PBEsol predicts that randomly placed interstitial O atoms in MoSi2 (space group I4/mmm) (5.8 per 100 lattice sites) has a Fermi-level DOS per atom of 0.10 states/(eV atom).

RPBE on rescaled r2SCAN geometries predicts that a free-standing 0.66 nm thick (111) film of Rh (space group Fm-3m) (3 atomic layers, with 8 F atoms/nm² adsorbed in an ordered layer on the top face) has a DOS at E_F per conductor atom of 1.56 states/(eV atom).